Mn6FePt [P4/mmm] by r²SCAN → d ln M/d ln V 0.63, bulk modulus (K) 110 GPa
SrNiRhSb2 [P4/nmm] by r²SCAN → d ln M/d ln V 2.63, bulk modulus (K) 90.9 GPa
hollandite KCr4O8 by r2SCAN+U → d ln M/d ln V 0.55, bulk modulus (K) 155 GPa
MnPd2Pt8 [C2/m] by r²SCAN → d ln M/d ln V 0.51, bulk modulus (K) 236 GPa
Y2CrRuO7 [Imma] by r2SCAN+U → d ln M/d ln V 0.68, bulk modulus (K) 194 GPa
BiInIrO6 [P-31c] by r²SCAN → d ln M/d ln V 1.21, bulk modulus (K) 110 GPa
MnPd2Cu [P4/mmm] by r²SCAN → d ln M/d ln V 0.16, bulk modulus (K) 156 GPa
Sc5Hf [Amm2] by r²SCAN → d ln M/d ln V 0.11, bulk modulus (K) 63.5 GPa
Y6CoTe5 [C2/m] by r2SCAN+rVV10 → d ln M/d ln V 0.73, bulk modulus (K) 54.5 GPa
V2Fe3Pt4 [C2/m] by r²SCAN → d ln M/d ln V 1.03, bulk modulus (K) 202 GPa
Sr2MnPd3Ge4 [P-4m2] by r²SCAN → d ln M/d ln V 0.46, bulk modulus (K) 84.7 GPa
RhO2 [P42/mnm] by r²SCAN → d ln M/d ln V 1.46, bulk modulus (K) 257 GPa
Y2Ni3B6 [Cmmm] by r²SCAN → d ln M/d ln V 4.07, bulk modulus (K) 195 GPa
HfV3O9 [Cc] by r2SCAN+U → d ln M/d ln V 0.13, bulk modulus (K) 35.5 GPa
MgCoP [Pnma] by r²SCAN → d ln M/d ln V 5.52, bulk modulus (K) 132 GPa
Ni9SnSi2 [P4/mmm] by r²SCAN → d ln M/d ln V 3.08, bulk modulus (K) 218 GPa
Hf2Zr4Ti [C2/m] by r²SCAN → d ln M/d ln V 6.52, bulk modulus (K) 91.3 GPa
Y2FeRu3 [R-3m] by r²SCAN → d ln M/d ln V 1.22, bulk modulus (K) 151 GPa
ordered Hf0.5Ti0.5In [P4/mmm] by r²SCAN → d ln M/d ln V 2.65, bulk modulus (K) 101 GPa
Ba8Zn [Fmmm] by r²SCAN → d ln M/d ln V 0.29, bulk modulus (K) 7.1 GPa
Heusler Ni2MnSn [Fm-3m] by r²SCAN → d ln M/d ln V 0.43, bulk modulus (K) 152 GPa
ZrTi2Al4 [I4/mmm] by r²SCAN → d ln M/d ln V 1.92, bulk modulus (K) 117 GPa
Fe2Rh [Cmmm] by r²SCAN → d ln M/d ln V 0.32, bulk modulus (K) 208 GPa
Cr3S4-type FeTi2S4 [C2/m] by r²SCAN → d ln M/d ln V 1.85, bulk modulus (K) 71.4 GPa
NbMnP2 [Pnma] by r²SCAN → d ln M/d ln V 1.52, bulk modulus (K) 132 GPa
Co4ZnSi3 [R3] by r²SCAN → d ln M/d ln V 1.18, bulk modulus (K) 211 GPa
NiMnFeS3 [P2_1/m] by r2SCAN+rVV10 → d ln M/d ln V 0.41, bulk modulus (K) 28.8 GPa
Sr2FePdO6 [R-3] by r2SCAN+U → d ln M/d ln V 0.49, bulk modulus (K) 156 GPa
CoPt [C2/m] by r²SCAN → d ln M/d ln V 0.32, bulk modulus (K) 220 GPa
RhPt5 [P4/mmm] by r²SCAN → d ln M/d ln V 4.83, bulk modulus (K) 261 GPa
Ba2LaTeO6 [C2/m] by r²SCAN → d ln M/d ln V 9.84, bulk modulus (K) 115 GPa
Cr5B6 [Cmmm] by r²SCAN → d ln M/d ln V 7.63, bulk modulus (K) 247 GPa